DFT results

Compound & Symmetry & Method & Relative permittivity ε$_{r}$ (static, AMSET input) & Effective polar phonon energy [meV] \\
\hline
Zn2TeSe & I-42d & phonons at Γ and the response to a field (r2SCAN) & 10.2 & 28 \\
RhBiTe & No. 198 & phonons at Γ and the response to a field (r2SCAN+rVV10) & 40.7 & 20 \\
Ga$_{4}$Se$_{3}$ & No. 58 & phonons at Γ and the response to a field (r2SCAN+rVV10) & 24.0 & 18 \\
AlBa$_{3}$P$_{3}$ & No. 64 & phonons at Γ and the response to a field (r2SCAN) & 20.2 & 27 \\